With r²SCAN, we obtain for Be6SiO8 (space group Cmc21) a formation enthalpy of -2.94 eV/atom. With optB86b-vdW, we obtain for half-Heusler ScPdSb a formation enthalpy of -1.04 eV/atom. Calculations on HgIn2Se2Br3 (space group No. 2) with r2SCAN+rVV10 yield a formation enthalpy of -0.69 eV/atom. Calculations on LaMnB4 (space group Cmmm) with r²SCAN yield a formation enthalpy of -0.45 eV/atom. Calculations on Sn3W2O9 (space group No. 2) with r²SCAN yield a formation enthalpy of -1.88 eV/atom. Calculations on AlGe2Si2As (space group No. 44) with r2SCAN+rVV10 yield a formation enthalpy of -0.16 eV/atom. With HSE, we obtain for Cu3PSe3S (space group No. 8) a formation enthalpy of -0.29 eV/atom. With r2SCAN+rVV10, we obtain for InSb2Se2S2Cl (space group No. 12) a formation enthalpy of -0.57 eV/atom. Calculations on NiIrO3 (space group No. 148) with r²SCAN yield a formation enthalpy of -0.92 eV/atom. With r2SCAN+rVV10, we obtain for Zn5Te4S (space group Imm2) a formation enthalpy of -0.59 eV/atom. Calculations on Mo8BS16Br3 (space group R3) with r2SCAN+rVV10 yield a formation enthalpy of -0.92 eV/atom. Calculations on Sr3LaNi4H12 (space group No. 229) with r²SCAN yield a formation enthalpy of -0.47 eV/atom. With r2SCAN+U, we obtain for Ni2Cr2Ge2O9 (space group No. 165) a formation enthalpy of -1.84 eV/atom. Calculations on CsNiPb4 (space group No. 140) with r²SCAN yield a formation enthalpy of -0.09 eV/atom. With r2SCAN+rVV10, we obtain for HfRu2Ir2Ga3 (space group No. 160) a formation enthalpy of -0.66 eV/atom. Calculations on La2MgO4 (space group Pbcm) with r²SCAN yield a formation enthalpy of -3.42 eV/atom. With r2SCAN+rVV10, we obtain for Ag2HgZn2 (space group I4mm) a formation enthalpy of 0.02 eV/atom. Calculations on Ca3Y2As3 (space group No. 193) with r²SCAN yield a formation enthalpy of -1.21 eV/atom. Calculations on Ti3NbC2N2 (space group No. 123) with r²SCAN yield a formation enthalpy of -1.37 eV/atom. Calculations on Cu2HgSnTe2I2 (space group No. 51) with r²SCAN yield a formation enthalpy of -0.17 eV/atom. Calculations on BiSbSe3 (space group Pnma) with HSE06+D3 yield a formation enthalpy of -0.35 eV/atom. With r2SCAN+rVV10, we obtain for PbInSeI (space group No. 31) a formation enthalpy of -0.55 eV/atom. With r2SCAN+rVV10, we obtain for NaBiGeS4 (space group No. 126) a formation enthalpy of -0.60 eV/atom. Calculations on CuPt-ordered In0.5Ga0.5P with HSE yield a formation enthalpy of -0.39 eV/atom.